Ca2Hf3ZrIr4 [C222] was studied in HSE (remark: doubtful: it includes the strain energy of another functional's geometry), where its formation energy referenced to the I4/mmm phases of CaHf2Ir2 and CaZr2Ir2 equals 0.554 meV/atom.